First-principles data

Q: What does r2SCAN+rVV10 give for BiTh3Sb3 (space group R3c)?
A: The magnetic moment is 0.0 μB per atom.

Task: estimate the r2SCAN result for Cs36CrAg17Bi18 (space group P-1) (remark: the magnetic order is undecided).
Answer: magnetic moment 0.1 μB per atom